{"compound": "monoclinic Hf₀.₅Zr₀.₅O₂ (P21/c) alloyed with Sn at 6.25% of the metal sites", "system": "clamped to the polar phase's (001) plane at -2% biaxial strain, in its own lowest orientation, one quasi-random Hf15Zr15Sn2O64 cell", "method": "LDA", "remark": "not checked against measurements", "mean static permittivity (at fixed strain)": 17.5, "static permittivity normal to the film (at fixed strain, with its long axis along the film's normal and its twofold axis in the film's plane)": 15.0, "mean optical permittivity": 5.16, "lowest principal static permittivity (at fixed strain)": 14.7, "middle principal static permittivity (at fixed strain)": 18.3, "highest principal static permittivity (at fixed strain)": 19.6}
{"compound": "gallium-doped TiO₂ in the rutile phase (3 Ga replacing Ti, 1 Ga interstitial, 16-f.u. cell)", "system": "lowest arrangement found, stress-free, space group P1, the ideal rutile cell's axes a ≤ b, single domain at 0 K and fixed strain", "method": "r2SCAN+rVV10 with PBEsol's Born charges and ε∞", "remark": "this method missed its lab check; the rutile cell can't hold a distortion that may lower it; undoped rutile TiO2 comes out much too soft", "mean static permittivity": 45.8, "static permittivity along a": 46.5, "static permittivity along b": 38.6, "static permittivity along c": 52.4}
{"compound": "Y-doped, O-deficient tetragonal Hf₀.₅Zr₀.₅O₂ (P42/nmc) with Y on 6.25% of cation sites and compensating vacancies on 1.56% of O sites", "system": "clamped to the polar phase's (001) plane at 0% biaxial strain, in its own lowest orientation, one quasi-random Hf15Zr15Y2O63 cell", "method": "r2SCAN+rVV10", "remark": "this method missed its lab check; the tetragonal cell is distorted, and is tetragonal only on average; linear only in small fields", "mean static permittivity (at fixed strain)": 40.1, "static permittivity normal to the film (at fixed strain, with its fourfold axis in the film's plane)": 43.7, "lowest principal static permittivity (at fixed strain)": 20.8, "middle principal static permittivity (at fixed strain)": 37.8, "highest principal static permittivity (at fixed strain)": 61.7}
{"compound": "Lu/Ta co-doped tetragonal ZrO₂ (P42/nmc) with 12.5% Lu and 12.5% Ta on the cation sites", "system": "stress-free, one quasi-random Zr24Lu4Ta4O64 cell", "method": "HSE06", "remark": "the same calculation in r2SCAN+rVV10 missed its lab check", "mean static permittivity (at fixed strain)": 38.4, "lowest principal static permittivity (at fixed strain)": 22.4, "middle principal static permittivity (at fixed strain)": 44.9, "highest principal static permittivity (at fixed strain)": 47.8}
{"compound": "HfO₂ (polar orthorhombic Pca2₁) doped with Sc on 12.5% of the cation sublattice and charge-balanced by vacancies on 3.12% of O sites", "system": "stress-free, one quasi-random Hf28Sc4O62 cell", "method": "HSE06", "mean static permittivity (at fixed strain)": 21.1, "static permittivity along the long axis a (at fixed strain)": 18.8, "static permittivity along b (at fixed strain)": 21.1, "static permittivity along the polar axis c (at fixed strain)": 23.4}
{"compound": "monoclinic HfO₂ of space group P21/c doped with Al (3.12% of cation sites) and Gd (3.12% of cation sites), compensated by vacancies on 1.56% of O sites", "system": "stress-free, one quasi-random Hf30AlGdO63 cell", "method": "HSE06", "mean static permittivity (at fixed strain)": 17.1, "lowest principal static permittivity (at fixed strain)": 14.9, "middle principal static permittivity (at fixed strain)": 17.9, "highest principal static permittivity (at fixed strain)": 18.6}
{"compound": "polar orthorhombic (Pca21) Hf0.5Zr0.5O2 with Lu on 12.5% of the cation sites and compensating vacancies on 3.12% of the O sites", "system": "stress-free, one quasi-random Hf14Zr14Lu4O62 cell", "method": "r2SCAN+rVV10", "mean static permittivity (at fixed strain)": 24.1, "static permittivity along the long axis a (at fixed strain)": 20.2, "static permittivity along b (at fixed strain)": 23.9, "static permittivity along the polar axis c (at fixed strain)": 28.3}
{"compound": "monoclinic ZrO₂ of space group P21/c doped with La (6.25% of cation sites) and Ge (3.12% of cation sites), compensated by vacancies on 1.56% of O sites", "system": "stress-free, one quasi-random Zr29La2GeO63 cell", "method": "LDA", "mean static permittivity (at fixed strain)": 20.0, "lowest principal static permittivity (at fixed strain)": 16.6, "middle principal static permittivity (at fixed strain)": 20.8, "highest principal static permittivity (at fixed strain)": 22.5}
{"compound": "coherent rutile TiO₂/GeO₂ multilayer with periodic (100) stacking", "system": "7 and 1 cation planes in turn, stress-free, space group P2/m, the ideal rutile cell's axes, single domain at 0 K and fixed strain", "method": "PBEsol", "remark": "the same calculation in r2SCAN+rVV10 missed its lab check; undoped rutile TiO2 comes out much too soft", "mean static permittivity": 316, "static permittivity normal to the layers": 97.5, "static permittivity along a": 97.6, "static permittivity along b": 147, "static permittivity along c": 700}
{"compound": "Y-doped, O-deficient tetragonal ZrO₂ (P42/nmc) with Y on 6.25% of cation sites and compensating vacancies on 1.56% of O sites", "system": "clamped to the polar phase's (001) plane at -3% biaxial strain, in its own lowest orientation, one quasi-random Zr30Y2O63 cell", "method": "r2SCAN+rVV10", "remark": "this method missed its lab check", "mean static permittivity (at fixed strain)": 33.9, "static permittivity normal to the film (at fixed strain, with its fourfold axis along the film's normal)": 20.1, "lowest principal static permittivity (at fixed strain)": 20.1, "middle principal static permittivity (at fixed strain)": 39.0, "highest principal static permittivity (at fixed strain)": 42.6}
{"compound": "(In, Ta) co-doped monoclinic HfO₂ (P21/c) with 6.25% In and 6.25% Ta on the cation sites", "system": "stress-free, one quasi-random Hf28In2Ta2O64 cell", "method": "HSE06", "mean static permittivity (at fixed strain)": 17.6, "lowest principal static permittivity (at fixed strain)": 14.7, "middle principal static permittivity (at fixed strain)": 18.2, "highest principal static permittivity (at fixed strain)": 19.9}
{"compound": "ZrO₂ with the monoclinic P21/c structure, K acceptors on 6.25% of the cation sublattice, O-site vacancies (4.69%) providing charge compensation", "system": "stress-free, one quasi-random Zr30K2O61 cell", "method": "LDA", "mean static permittivity (at fixed strain)": 18.9, "lowest principal static permittivity (at fixed strain)": 15.7, "middle principal static permittivity (at fixed strain)": 20.1, "highest principal static permittivity (at fixed strain)": 20.9}